- high-pressure clinoenstatite (magnesium metasilicate), Pb on the Si site, dopant: Pb, 12.5%: AK13 (remark: doubtful) computed largest spacing between adjacent energy levels near the Fermi level 3.965 eV; vs measured: undoped MgSiO3 (enstatite, Pbca): band gap = 8.8 eV (300 K, normal-incidence specular reflectance)
- intermetallic U₂Co₂In [P4/mbm], La on the U site, site fraction 1/12: PET-MAD-S 1.6 (machine-learned potential) ΔE_sub -0.8 eV
- BaNi₂Si (barium nickel silicide) [P6₃/mmc]: r2SCAN average DOS within approximately ±0.2 eV of the Fermi level 0.702 states/eV per atom
- intermetallic Y₂Cu₂Ga [Cmmm]: SG4 average DOS within approximately ±0.2 eV of the Fermi level 0.691 states/eV per atom